First-principles data

Within hybrid DFT (HSE06), C on O's site next to P on Si's site in α-quartz SiO2 [P3221] (charge 0, spin 1/2, about C1 symmetry, nucleus: O with 1 P at 1.58 Å and 1 Si at 1.65 Å, 2.64 Å from the atom with the most spin) is found to have a smallest-magnitude principal value of the ¹⁷O hyperfine tensor of -1.27 MHz, a ¹⁷O HFC principal value A_ii (second largest in magnitude) of -1.96 MHz, a principal component of A(¹⁷O) with the largest absolute value of -18.2 MHz and a core-polarization contribution to the ¹⁷O isotropic hyperfine coupling constant of 3.97 MHz.
Within hybrid DFT (HSE06), As substituting for Hf (AsHf) in baddeleyite-type hafnia (charge -2, spin 1/2, about C1 symmetry, nucleus: O with 3 Hf at 2.05 to 2.15 Å, 2.95 Å from the atom with the most spin) (remark: this charge is never the stable one) is found to have a smallest-magnitude principal value of the ¹⁷O hyperfine tensor of -10.4 MHz, a ¹⁷O HFC principal value A_ii (second largest in magnitude) of -10.5 MHz, a principal component of A(¹⁷O) with the largest absolute value of -16.0 MHz and a core-polarization contribution to the ¹⁷O isotropic hyperfine coupling constant of 1.16 MHz.